| compound | symmetry | case | functional | ΔE_RPBE vs. competing-phase mixture [meV/atom] |
|---|---|---|---|---|
| germanium(II) fluoride | P2₁2₁2₁ | compare: mixture | RPBE against the same mixture | -89 |